Calculations on TiCuZnCd (Pmmm) with DFT-HSE06 yield an electronic density of states near the Fermi level (within about 0.2 eV) of 0.373 states/eV per atom. Calculations on Ag1 In2 Zn1 (Amm2, orthorhombic) with DFT-HSE06 (remark: doubtful: the k-mesh, or the interpolation on it, may be too coarse) yield an electronic density of states near the Fermi level (within about 0.2 eV) of 0.297 states/eV per atom and an average v_F of 12.43 10⁵ m/s.